First-principles data

1. tetragonal PbZr₀.₅Ti₀.₅O₃(001) thin film (space group P4mm) with chromium (001) top and bottom electrodes shorted together, 17 cation planes thick, ending in PbO, ordered alloy, bcc Cr strained to fit the film, abrupt single-domain model, at the interface that the polarization points away from: r2SCAN+rVV10 (remark: not checked against measurements) areal density of O(film)–Cr(electrode) contacts 6.3 per nm², shortest contact distance between film O and electrode Cr atoms 1.69 angstrom, average O(film)–Cr(electrode) bond length 1.71 angstrom, areal density of Pb(film)–Cr(electrode) contacts 6.3 per nm², shortest contact distance between film Pb and electrode Cr atoms 2.67 angstrom, average Pb(film)–Cr(electrode) bond length 2.67 angstrom
2. amorphous indium-gallium oxide (1:2 In:Ga), O atom (bonded to 2 In and 1 Ga; 3.01 Å from the defect) at an O vacancy (charge +2; the missing O was bonded to 3 Ga; nearest metals Ga at 1.9 Å, Ga at 2.1 Å, Ga at 2.4 Å, Ga at 3.1 Å and In at 3.3 Å): r2SCAN (remark: not checked against measurements; a learned potential made the glass; without the cell's charged background, about 0.2 eV higher per unit of positive charge; with the core hole its sign may differ) initial-state contribution to the O 1s binding energy shift from the average over O atoms in the defect-free film -0.11 eV, initial-state chemical shift of the O 1s XPS binding energy from the same atom's defect-free value 0.09 eV
3. AlInP₂ (P4̄m2), Ni_In: r2SCAN distance between Ni and its nearest neighbor P in the -1 charge state 2.33 angstrom, displacement of Ni from the lattice site in charge state -1 0.12 angstrom, distance between Ni and its nearest neighbor P in the -2 charge state 2.29 angstrom, displacement of Ni from the lattice site in charge state -2 0.01 angstrom
4. monoclinic gallia, (N_O + V_O) complex, first O site 4-coordinate by Ga, mean 2.01 Å, second O site 4-coordinate by Ga, mean 2.01 Å, spin-only moments 1 μB (charge +2) and 0 μB (charge +1), charge +2 in a higher-lying local minimum: HSE06 (remark: the host also self-traps holes; such energies were too low in their lab check) vertical optical transition energy for hole ionization at q = +2 2.63 eV